Calculated properties

crystal & symmetry & system & theory & volume [Å³/atom] \\
\hline
MnSi₅Th₂ & Amm2, No. 38 & - & r2SCAN & 18 \\
BaGa₄Pt₃ & P4/mmm, No. 123 & no spin & r2SCAN & 20 \\